Calculated properties

## Sr2ZrNbO6 (strontium zirconium niobium oxide) (space group P21/c), bands: r2scan, kelvin: 600
r2SCAN+DMFT on the frontier bands at 600 K results
instantaneous local magnetic moment along one axis from DMFT on the frontier bands: 1 μ_B

## Li2CrF6 (lithium chromium fluoride) (space group P42/mnm), bands: r2scan, kelvin: 600
r2SCAN+DMFT on the frontier bands at 600 K results
instantaneous local magnetic moment along one axis from DMFT on the frontier bands: 2 μ_B

## BiCrO4 (bismuth chromium oxide) (space group I41/a), bands: r2scan, kelvin: 600
r2SCAN+DMFT on the frontier bands at 600 K results
instantaneous local magnetic moment along one axis from DMFT on the frontier bands: 1 μ_B

## RuOF2 (space group Cmc21), bands: r2scan, kelvin: 600
r2SCAN+DMFT on the frontier bands at 600 K results
instantaneous local magnetic moment along one axis from DMFT on the frontier bands: 1.97 μ_B

## Na2RhTeO6 (space group R3), bands: r2scan, kelvin: 600
r2SCAN+DMFT on the frontier bands at 600 K results
instantaneous local magnetic moment along one axis from DMFT on the frontier bands: 1 μ_B

## Ba2HfNbO6 (barium hafnium niobium oxide) (space group Fm-3m), bands: r2scan, kelvin: 600
r2SCAN+DMFT on the frontier bands at 600 K results
instantaneous local magnetic moment along one axis from DMFT on the frontier bands: 1 μ_B

## lithium rhodate(IV) (space group C2/m), bands: r2scan, kelvin: 600
r2SCAN+DMFT on the frontier bands at 600 K results
instantaneous local magnetic moment along one axis from DMFT on the frontier bands: 1 μ_B